Calculated properties

When the cesium silver mercury fluoride CsAg2HgF8 (No. 2) is calculated with HSE06, the calculated gap of one spin is 3.48 eV.

When Ca2Ni3Sn2 (Pmma) is calculated with r2SCAN, the states at the Fermi level per eV per atom of its element (Ca 3d) is 0.26, the states at the Fermi level per eV per atom of its element (Ni 3d) is 0.68, the states at the Fermi level per eV per atom of its element (Sn 5s) is 0.017 and the states at the Fermi level per eV per atom of its element (Sn 5p) is 0.48.

We ran r2SCAN on CeMgZn2 intermetallic (No. 225) and found that its formation energy is -0.30 eV/atom.

When Ta2NbW (P4/mmm) is calculated with r2SCAN, the plasma frequency is 7.87 eV, the rms Fermi velocity is 6.25 ×10⁵ m/s, the resistivity times mean free path is 5.28 ×10⁻¹⁶ Ω m², the lowest plasma frequency is 7.56 eV, the highest plasma frequency is 8.03 eV and the resistivity times mean free path along best axis is 5.01 ×10⁻¹⁶ Ω m².

When the strontium platinum copper germanide Sr2Pt3CuGe4 (No. 115) is calculated with r2SCAN, the absorption of a small sphere in water (400 to 700 nm) is 29 μm²/μm³ and the absorption of a small sphere in water (700 to 1350 nm) is 5.6 μm²/μm³.

When Sr6IrCu (C2/m) is calculated with r2SCAN+rVV10, the states at the Fermi level is 0.67 per eV per atom.

When As1 Te1 U1 (No. 129) is calculated with r2SCAN+rVV10, the mean interband ε2 from 800 to 2500 nm is 19.

We ran r2SCAN on Ti4Mo2Si5 (Ibam) and found that its plasma frequency is 2.44 eV, its rms Fermi velocity is 3.01 ×10⁵ m/s, its resistivity times mean free path is 26.5 ×10⁻¹⁶ Ω m², its lowest plasma frequency is 1.17 eV, its highest plasma frequency is 3.12 eV and its resistivity times mean free path along best axis is 17.1 ×10⁻¹⁶ Ω m².

When TiPd6Cu2 intermetallic (No. 12) is calculated with r2SCAN, the electrons per atom (filled shells, Ti 3d) is 2.7, the band centre from the Fermi level (filled shells, Ti 3d) is -2.87 eV, the electrons per atom (filled shells, Pd 4d) is 9.3, the band centre from the Fermi level (filled shells, Pd 4d) is -3.03 eV, the electrons per atom (filled shells, Cu 3d) is 9.7 and the band centre from the Fermi level (filled shells, Cu 3d) is -2.48 eV.

When the manganese vanadium sulfide MnVS3 (No. 11) is calculated with r2SCAN, the states at the Fermi level is 0.34 per eV per atom.

When the zinc vanadium oxide Zn2VO4 (No. 12) is calculated with r2SCAN+U, the quadrupole coupling size (V) is 4.59 MHz and the highest NQR line (V) is 0.943 MHz.

We ran r2SCAN on the zirconium sulfide Zr21S8 (No. 87) and found that its shear modulus is 57.0 GPa, its Young's modulus is 149 GPa, its Poisson ratio is 0.30, its density is 6.28 g/cm³, its hydrostatic bulk modulus is 126 GPa and its universal anisotropy index is 0.11.